Computed values

According to GFN1-xTB (tight binding), B1 AlAs has a GH of 37.27 GPa, an E_VRH of 98.36 GPa, a relative total energy (Pa-3 phase taken as zero) of -105.5 meV/atom, a Poisson's ratio (Hill) of 0.320, a polycrystalline longitudinal sound velocity of 5.245 km/s and a transverse elastic wave velocity in the polycrystal of 2.701 km/s. Experiment gives AlAs (F-43m) a shear modulus of 44 GPa, a Young's modulus of 116 GPa and a longitudinal speed of sound of 5.7 km/s (approximate, derived from GaAs/AlAs superlattice line frequencies with elastic model, along growth axis, Raman folded acoustic phonons). Experiment gives AlAs (zincblende, F-43m) a Poisson's ratio of 0.3.
According to MACE-MPA-0 (machine-learned potential), PbMgLi2 (Fm-3m, #225) has a GH of 12.51 GPa, an E_VRH of 31.65 GPa, a C11 of 25.43 GPa, a C12 of 21.01 GPa, a C44 of 31.88 GPa and a Poisson's ratio (Hill) of 0.265.
At the GGA-PBEsol level, antiperovskite InSc3C shows a GH of 88.91 GPa, an E_VRH of 208.6 GPa, a C11 of 233.8 GPa, a C12 of 42.65 GPa, a C44 of 84.72 GPa and a Poisson's ratio (Hill) of 0.173.
At the PET-OMAD-S (machine-learned potential) level, Na3AuBr4 (I4/mmm) shows a GH of 8.71 GPa, an E_VRH of 23.33 GPa, a C11 of 40.38 GPa, a C12 of 5.70 GPa, a C13 of 22.48 GPa and a C33 of 46.66 GPa.
According to PET-MAD-S 1.6 (machine-learned potential), ordered K3Ta0.5Nb0.5Se4 (R3, #146) has a GH of 6.74 GPa, an E_VRH of 17.88 GPa, a C11 of 24.62 GPa, a C12 of 15.13 GPa, a C13 of 11.78 GPa and a C33 of 28.66 GPa.
At the PET-MAD-S 1.6 (machine-learned potential) level, GaAl2In3Sb3As3 (Cm, #8) shows a GH of 25.51 GPa, an E_VRH of 65.68 GPa, a Poisson's ratio (Hill) of 0.287, a Vickers hardness (empirical model) of 3.853 GPa, a polycrystalline longitudinal sound velocity of 4.090 km/s and a transverse elastic wave velocity in the polycrystal of 2.235 km/s.
At the PET-OMat-S (machine-learned potential) level, willemite-II Si3N4 (I-43d, #220) shows a GH of 162.0 GPa, an E_VRH of 399.9 GPa, a C11 of 392.4 GPa, a C12 of 179.5 GPa and a C44 of 214.8 GPa. Measurements on Si3N4 (P63/m) find a Young's modulus of 310 GPa (ceramic, hot-pressed, >95% Si3N4). Measurements on Si3N4 (β, P63/m) find a shear modulus of 122 GPa (ceramic, hot-pressed, directional average).
At the PET-OMAD-S (machine-learned potential) level, ordered ZnSe0.5Te0.5 (P-4m2, #115) shows a GH of 25.34 GPa, an E_VRH of 65.92 GPa, a C11 of 98.25 GPa, a C12 of 24.34 GPa, a C13 of 43.66 GPa and a C33 of 76.49 GPa.
At the PET-OMat-S (machine-learned potential) level, GeSb (Fm-3m, #225) (on the lattice of SnSb) shows a GH of 13.95 GPa, an E_VRH of 35.06 GPa, a C11 of 55.13 GPa, a C12 of 8.41 GPa, a C44 of 9.75 GPa and a Poisson's ratio (Hill) of 0.256.
At the PET-OMat-S (machine-learned potential) level, AlAgLi2 (Fm-3m, #225) shows a GH of 15.53 GPa, an E_VRH of 41.48 GPa, a C11 of 43.71 GPa, a C12 of 41.16 GPa, a C44 of 45.83 GPa and a Poisson's ratio (Hill) of 0.335.
According to RPBE, wurtzite ZnTe (P63mc, #186) has a GH of 16.20 GPa, an E_VRH of 41.89 GPa, a C11 of 60.21 GPa, a C12 of 25.69 GPa, a C13 of 16.95 GPa and a C33 of 63.71 GPa. As measured, ZnTe (F-43m) has a shear modulus of 23.5 GPa and a Young's modulus of 61.3 GPa (bulk sample, nanoindentation).
At the PET-MAD-S 1.6 (machine-learned potential) level, GeHf5N8 (Pm) shows a GH of 39.41 GPa, an E_VRH of 106.4 GPa, a Poisson's ratio (Hill) of 0.350, a polycrystalline longitudinal sound velocity of 4.510 km/s, a transverse elastic wave velocity in the polycrystal of 2.167 km/s and an elastic Debye temperature θD of 292.7 K.
At the SevenNet-l3i5 (machine-learned potential) level, Ti2HfPb3O9 (Pmm2, #25) shows a GH of 28.53 GPa, an E_VRH of 74.71 GPa, a Poisson's ratio (Hill) of 0.309, a polycrystalline longitudinal sound velocity of 3.536 km/s, a transverse elastic wave velocity in the polycrystal of 1.858 km/s and an elastic Debye temperature θD of 257.1 K.
According to PET-OMat-S (machine-learned potential), RhAl3N (Pm-3m, #221) (on the lattice of Fe3RhN) has a GH of 68.25 GPa, an E_VRH of 187.2 GPa, a C11 of 312.2 GPa, a C12 of 208.6 GPa, a C44 of 82.05 GPa and a Poisson's ratio (Hill) of 0.372.
At the PET-MAD-S 1.6 (machine-learned potential) level, AlGaInSb3 (P3m1, #156) shows a GH of 24.38 GPa, an E_VRH of 62.21 GPa, a C11 of 82.41 GPa, a C12 of 29.61 GPa, a C13 of 25.10 GPa and a C33 of 92.28 GPa.
According to PET-MAD-S 1.6 (machine-learned potential), SnCuNaN2 (P-4m2, #115) has a GH of 24.65 GPa, an E_VRH of 66.23 GPa, a C11 of 134.6 GPa, a C12 of 83.33 GPa, a C13 of 34.67 GPa and a C33 of 91.79 GPa.
At the PBE+D3 level, ordered In0.5Ga0.5S (R3m, #160) shows a GH of 20.44 GPa, an E_VRH of 50.52 GPa, a C11 of 89.33 GPa, a C12 of 25.89 GPa and a C13 of 12.32 GPa.
At the PET-OMat-S (machine-learned potential) level, Al2GaIn3N6 (P3m1, #156) shows a GH of 75.21 GPa, an E_VRH of 192.3 GPa, a C11 of 245.6 GPa, a C12 of 93.11 GPa, a C13 of 81.12 GPa and a C33 of 300.4 GPa.
According to MACE-MPA-0 (machine-learned potential), MoFe2Al (Fm-3m) (remark: not the ground state) has a GH of 88.69 GPa, an E_VRH of 233.5 GPa, a C11 of 286.0 GPa, a C12 of 175.3 GPa, a C44 of 121.6 GPa and a Poisson's ratio (Hill) of 0.317.
At the PET-OMat-S (machine-learned potential) level, Ni2HgSe3 (P-3m1) shows a GH of 17.46 GPa, an E_VRH of 46.13 GPa, a C11 of 90.21 GPa, a C12 of 34.05 GPa, a C13 of 25.96 GPa and a C33 of 51.84 GPa.
According to PET-OMat-S (machine-learned potential), Ni3Co3Cu2 (P-4m2, #115) has a GH of 76.24 GPa, an E_VRH of 201.1 GPa, a C11 of 241.7 GPa, a C12 of 156.0 GPa, a C13 of 156.8 GPa and a C33 of 241.1 GPa.
At the PET-OMat-S (machine-learned potential) level, BaTiSe2H2 (Pmm2) shows a GH of 39.38 GPa and an E_VRH of 98.22 GPa.
According to GGA-PBEsol, NiAs-type MgTe (P63/mmc, #194) has a GH of 23.42 GPa, an E_VRH of 60.82 GPa and an energy relative to wurtzite of -18.29 meV/atom.
At the AM05 level, wurtzite GaP (P63mc, #186) shows a GH of 53.17 GPa, an E_VRH of 131.4 GPa, a C11 of 160.7 GPa, a C12 of 51.32 GPa and a C13 of 33.96 GPa. In experiments on GaP (F-43m), the shear modulus is 56.5 GPa and the Young's modulus is 140 GPa.